formula	space group	system	functional	result
AuReTaTi	P4/nmm, No. 129	-	PBEsol	density 15.70 g/cm³; energy above competing phases 137 meV/atom; states at Fermi level 0.73 per eV per atom
O5RuTi2	Pmn21, No. 31	-	r2SCAN+U	density 5.40 g/cm³; energy above competing phases 54 meV/atom; states at Fermi level 0.16 per eV per atom
MnFe2O4	P4122	(110) surface	r2SCAN+U	surface energy 1.1 J/m²
CuGaS3Zn(101) surface	C222, No. 21	-	r2SCAN	surface energy 0.6 J/m²
H6LaRh	R-3m, No. 166	no spin	r2SCAN	density 5.37 g/cm³; cohesive energy 3.38 eV/atom
Cl4Fe2O	C2/m, No. 12	-	r2SCAN+U+rVV10	bulk modulus 24 GPa
Fe2O4V	Imma, No. 74	-	r2SCAN+U	shear modulus 60 GPa; Young's modulus 162 GPa
P2Se7W	R-3m, No. 166	-	r2SCAN+rVV10	volume 22 Å³ per atom
N2SeTi2	P63/mmc, No. 194	-	r2SCAN	shear modulus 66 GPa; Young's modulus 174 GPa
CuNi2Pd	P4/mmm, No. 123	double counting: fixed, bands: r2scan, kelvin: 600	r2SCAN+DMFT at 600 K with a fixed double counting, paramagnetic	paramagnet's gap by DMFT 0.0 eV; paramagnet's largest lasting local moment along one axis by DMFT 0.33 μB; largest instantaneous local moment along one axis by DMFT 1.00 μB
IrO7Ta2	Pnma, No. 62	-	r2SCAN+rVV10	net moment 0.0 μB per atom
HfScSi	P4/nmm, No. 129	-	r2SCAN	volume 19 Å³ per atom